Task: estimate the DD-RSH-CAM result for F in an interstitial position in B-niobia [No. 15].
Answer: shortest F–Nb bond length, q = -1 2.01 angstrom